Task: estimate the r2SCAN+rVV10 result for a C atom (bonded to 2 C and 2 Co) of intact adsorbed dicobalt hexacarbonyl tert-butylacetylene on bare, unpassivated (001) surface of the C54 polymorph of TiSi$_2$ (0.64 nm⁻² coverage) (remark: the thin slab distorts; the surface is metastable, as it has a lower form; partly dissociated, with a bond stretched by over 18%).
Answer: smallest bonded C–C distance 1.35 Å, longest C–C bond 1.51 Å, shortest C–Co bond 2.03 Å, max. C-Co bond distance 2.08 Å and vertical position with respect to the top non-H surface atom prior to adsorption 3.3 Å